Computed values

HSE06 on r²SCAN geometries gives the 24 Zn atoms in a-InGaZnO4 (cooling rate 3 K/ps) (defect-free, melt-quenched sample 4) (remark: such values missed their lab check; a learned potential made the glass) an average magnitude of the ⁶⁷Zn quadrupole coupling constant C_Q over all Zn atoms of 22.7 MHz and a mean absolute ⁶⁷Zn quadrupolar coupling constant C_Q over the 22 sites coordinated by 4 O atoms of 23.2 MHz.